First-principles data

PBEsol on r2SCAN geometries gives the recoil ejection of O from the surface of (110)-oriented aluminum with 2.2 × 10¹⁴ oxygen atoms/cm² added to its bare surface (outermost surface O, 3-fold coordinated to Al, kicked straight out along the normal, lateral cell area 0.90 nm², 0 K) (remark: the same calculation in r2SCAN missed its lab check on differences between elements' cohesive energies) a single-point removal energy of neutral O with no geometry optimization of 7.73 eV.
DFT-r2SCAN gives the recoil ejection of Co from the surface of bare Co(0001) (kick 50° from the outward normal at a random open azimuth to the Co atom, which has 9 Co-Co bonds to the surface and is outermost, 0.63 nm² cell at 0 K) (remark: this method missed its lab check on differences between elements' cohesive energies) a single-point removal energy of neutral Co with no geometry optimization of 5.96 eV.
r2SCAN+rVV10 on r2SCAN geometries gives the recoil ejection of AlF from the surface of fluorinated α-Al2O3(0001), with 15.3 bridging F per nm², then modified (O replaced by 2 F: 2.2 per nm²) (1.37 nm² cell, 0 K, initial velocity along the outward normal given to the whole AlF unit, which is anchored by 4 Al-F bonds and whose Al sits 1.34 Å below the top atom) (remark: not checked against measurements) a neutral AlF removal energy at frozen geometry of 13.67 eV.
r2SCAN+rVV10 on r2SCAN geometries predicts that the recoil ejection of HfCl4 from the surface of initially bare amorphous HfO2, then modified (added HCl: 7.5 per nm²) (kick along the outward normal to the group HfCl4 as a whole with ligands that it shared with its neighbours, which has 2 Hf-Cl and 2 Cl-Hf bonds to the surface and whose Hf lies 2.09 Å below the highest atom, 1.19 nm² cell at 0 K) (remark: not checked against measurements; a learned potential made the glass) has a neutral HfCl4 removal energy at frozen geometry of 5.20 eV.
DFT-r2SCAN predicts that the recoil ejection of SiH3 from the surface of initially bare Si(111), with adatoms and rest atoms (2×2), then modified (added H: 15.6 per nm²) (entire SiH3 fragment knocked perpendicularly away from the surface, initially held by 1 Si–Si bond with its Si atom 0.73 Å lower than the highest atom, lateral cell area 1.54 nm², 0 K) (remark: this method missed its lab check on differences between elements' cohesive energies) has a neutral SiH3 removal energy at frozen geometry of 2.99 eV.
r2SCAN+rVV10 on r2SCAN geometries gives the recoil ejection of H from the surface of hydroxylated anatase TiO2(001), with 4.7 terminal OH per nm² (outermost H atom with 1 H-O bond to the surface, recoil along the outward surface normal, 1.28 nm² cell, 0 K) (remark: not checked against measurements) a single-point removal energy of neutral H with no geometry optimization of 5.34 eV.
PBEsol on r2SCAN geometries gives the recoil ejection of SiCl from the surface of Cl-covered α-cristobalite SiO2(101) (4.9 Cl atoms/nm²) (1.63 nm² cell, 0 K, initial velocity along the outward normal given to the whole SiCl unit, which is anchored by 3 Si-O bonds and whose Si sits 1.88 Å below the top atom) (remark: not checked against measurements) a neutral SiCl removal energy at frozen geometry of 15.90 eV.
HSE06 on r2SCAN geometries predicts that the recoil ejection of H2O from the surface of clean amorphous InGaZnO4 after addition of HCl at 6.0 nm⁻² (whole H2O group kicked along the outward surface normal, 1 O–Ga bond to the surface, group's O atom 1.87 Å below the topmost atom, 1.16 nm² cell, 0 K) (remark: not checked against measurements; a learned potential made the glass) has a neutral H2O removal energy at frozen geometry of 2.61 eV.
DFT-r2SCAN predicts that the recoil ejection of SiF from the surface of (0001) surface of β-Si3N4 bearing 6.0 F and 6.0 NH per nm² (kick 50° from the outward normal at a random open azimuth to the group SiF as a whole, which has 3 Si-N bonds to the surface and whose Si lies 1.28 Å below the highest atom, 1.50 nm² cell at 0 K) (remark: not checked against measurements) has a neutral SiF removal energy at frozen geometry of 13.22 eV.
DFT-r2SCAN gives the recoil ejection of O from the surface of rearranged form of fluorinated wurtzite ZnO(10-10), with F (PKA: O, 3 O-Zn bonds to the surface, depth 1.73 Å below the highest atom, polar angle 25° from the outward normal, random unblocked azimuth, 1.34 nm² cell, 0 K) (remark: not checked against measurements) a single-point removal energy of neutral O with no geometry optimization of 6.69 eV.
DFT-r2SCAN gives the recoil ejection of H from the surface of bare p(2×2) buckled-dimer (100) surface of germanium modified by adding 3.1 HF per square nanometer (outward normal impulse on the hydrogen atom, bound to 1 surface germanium atom and recessed 0.12 Å from the highest atom, 1.28 nm² simulation cell at 0 K) (remark: this method missed its lab check on differences between elements' cohesive energies) a single-point removal energy of neutral H with no geometry optimization of 3.15 eV.
r2SCAN+rVV10 on r2SCAN geometries gives the recoil ejection of Ru from the surface of adsorbate-free Ru(10-10) (outward normal kick, Ru site with 10 Ru-Ru bonds to the surface, 0.68 Å down from the uppermost atom, 0.92 nm² surface cell at 0 K) (remark: the same calculation in r2SCAN missed its lab check on differences between elements' cohesive energies; r2SCAN probably overstates the slab's magnetism) a single-point removal energy of neutral Ru with no geometry optimization of 8.62 eV.
DFT-r2SCAN predicts that the recoil ejection of Cu from the surface of (111)-oriented copper with 9.1 × 10¹⁴ oxygen atoms/cm² added to its bare surface (outward kick perpendicular to the surface on the Cu atom (6 Cu-Cu plus 2 Cu-O surface bonds, 0.75 Å below the top atom), 0.66 nm² supercell at 0 K) (remark: this method missed its lab check on differences between elements' cohesive energies) has a single-point removal energy of neutral Cu with no geometry optimization of 5.61 eV.
RPBE on r2SCAN geometries predicts that the recoil ejection of Ni from the surface of adsorbate-free Ni(110) (Ni given momentum along the outward surface normal, 7 Ni-Ni bonds to the rest of the surface, no atom above it, 0.68 nm² cell, 0 K) (remark: the same calculation in r2SCAN missed its lab check on differences between elements' cohesive energies) has a single-point removal energy of neutral Ni with no geometry optimization of 4.43 eV.
r2SCAN+rVV10 on r2SCAN geometries predicts that the recoil ejection of N from the surface of bare β-Mo2N(001) (outermost surface N, 5-fold coordinated to Mo, kicked straight out along the normal, lateral cell area 1.44 nm², 0 K) (remark: not checked against measurements) has a single-point removal energy of neutral N with no geometry optimization of 8.39 eV.
RPBE on r2SCAN geometries predicts that the recoil ejection of F from the surface of initially bare cubic TaN(100), then modified (added F: 1.3 per nm²) (outermost F atom with 1 F-Ta bond to the surface, recoil along the outward surface normal, 0.77 nm² cell, 0 K) (remark: not checked against measurements) has a single-point removal energy of neutral F with no geometry optimization of 5.82 eV.